Simulation summary

| Crystal | Symmetry | Case | Method | Result |
|---|---|---|---|---|
| Co3Ni4Cu | P4mm | +1% uniaxial strain along [100] | PET-OMat-S (machine-learned potential) | volume per atom 11.0 Å³ per atom |
| tetragonal HfSrO₃ | - | +1.5% biaxial strain in the (001) plane | PET-OMat-S (machine-learned potential) | E_strain 5.647 meV atom⁻¹; average of the two in-plane principal stresses (tension taken as positive) 4.259 GPa |
| TaV4Si3 | I4/mcm | - | rev-vdW-DF2 | E_form -0.44 eV per atom |
| Ir2Ni2SiGe3 | Pm | +2% biaxial strain in the (001) plane | PBE | density of states N(E) averaged over approximately EF ± 0.2 eV 0.310 states/eV per atom |
| K3Mn6O13 | C2/m | - | PBE+U | volume per atom 12.0 Å³ per atom |
| Mg4ReGa | F-43m | - | AM05 | density of states N(E) averaged over approximately EF ± 0.2 eV 0.938 states/eV per atom |
| MoVTi₂S₈ | #156 | - | PBE+D3(BJ) | E_form -1.13 eV per atom |
| AgGd2Ge2 | P4/mbm | - | PBE | net spin moment 2.87 μB/atom |